First-principles data

Within HSE, interstitial N adjacent to interstitial N (Nᵢ–Nᵢ) in 4H-silicon carbide (4H polytype, charge -1, spin 1/2, about C1 symmetry, nucleus: C with 2 N at 1.38 to 1.40 Å and 2 Si at 1.84 to 1.86 Å, 1.38 Å from the atom with the most spin) (remark: this charge is never the stable one) is found to have a ¹³C Fermi contact term a of -15.3 MHz, an anisotropic ¹³C HFC A_aniso (A∥ = A_iso + 2A_aniso) of 8.96 MHz, a Voronoi spin population of the atom of 0.071 electrons, a s-orbital spin population in the atom's PAW sphere of -0.001 electrons and a site-projected net spin of p character (PAW sphere) of 0.033 electrons.